DFT-r2SCAN predicts that CaVSeO6 [No. 163] has a formation energy relative to the convex hull of 140 meV atom⁻¹, an energy of cohesion of 4.93 eV atom⁻¹ and a mass per unit volume of 4.15 g/cm^3.

DFT-r2SCAN predicts that NiAu$_{8}$Zn$_{2}$ [C2/m] has a Ni-projected spin moment magnitude from a calculation with spin-orbit coupling of 0.37 μB.

DFT-HSE06 gives Rb3Dy3HfSe8 [R-3m] (remark: 4f levels left out) a calculated energy band gap of 2.29 eV.

DFT-r2SCAN predicts that Ca$_{2}$Pd$_{6}$SiB [R$\bar{3}$m] has a volume-normalized absorption cross section of a small nanosphere in water (400–700 nm) of 21 μm²/μm³ and a volume-normalized absorption cross section of a small nanosphere in water (700–1350 nm) of 8.2 μm²/μm³.